Simulation summary

r2SCAN+rVV10 gives PbSnF8 (I-4m2) a formation energy of -2.39 eV per atom.
r2SCAN predicts that Cs2Li7Pt14 (P-6) has a magnetic moment of 0.00 μB per atom.
r2SCAN predicts that Zr2Al4C5 (R-3m) has a formation energy of -0.51 eV per atom.
r2SCAN gives Pt4AuInP (P4/mmm) a calculated band gap of 0.00 eV.
r2SCAN+D4 predicts that YBiO3 (P4/nmm) has a magnetic moment of 0.00 μB per atom.
PBE predicts that CsPt2Cd (P63/mmc) has a magnetic moment of 0.00 μB per atom.
r2SCAN+rVV10 gives the ZrAsS(1 0 0) surface (P4/nmm) a work function of 4.45 eV.
r2SCAN+D4 predicts that the (001) surface of YSiCl5 (C2/m) has an ionization energy of 6.54 eV.
r2SCAN gives ThCu2GeSi (I4mm) a magnetic moment of 0.00 μB per atom.
r2SCAN+rVV10 predicts that TlSn2As2 (R-3m) has a magnetic moment of 0.00 μB per atom.
an estimate of Eu²⁺'s light (r2SCAN+U ΔSCF and a learned potential's force constants) predicts that fluorite-type barium bromide (Fm-3m) has an estimated Stokes shift of Eu²⁺ of 0.10 eV and an estimated width of Eu²⁺'s emission band at 300 K of 118 meV.
HSE06 predicts that HgMoO4 (C2/c) has a calculated band gap of 3.52 eV.
VASP (RPBE) predicts that the Pt-terminated Pt/Pd bilayer on Ir(111) at 110 °C and an imposed strain ε = −1.6% has a d-band centre of -2.18 eV, a lowest exchange energy with the second layer of 0.06 eV, a M-CO stretch of atop CO of 473 cm⁻¹, a desorption temperature of 309 K and a CO coverage of 0.25 ML.
Our DFT code (PBEsol) gives HfO2: polar orthorhombic HfO2 with 2 Si added, and 2 Hf and 1 O removed, in charge state +2, structure ce8278 an energy from the start of -0.33 eV.
r2SCAN predicts that Sm2Bi4O9 (P2) has a volume of 16.0 Å³ per atom.
r2SCAN gives the Na_{i} defect in Na16WMo7O32 (P-43m) a binding energy of one added Na atom of -1.97 eV, a voltage for one added Na atom of -1.97 V, a volume that one added Na atom takes up of 21.0 Å³, a change of the cell's net moment with one Na atom added of 1 μB and a voltage at which the first Na enters of -1.97 V.